Calculated properties

According to r2SCAN, RbLuF₄ in No. 63 has a calculated band gap of 6.18 eV.
According to r2SCAN, KGeAs in No. 160 has a density of 3.78 g/cm³, an energy above competing phases of 35 meV/atom and a cohesive energy of 2.93 eV/atom.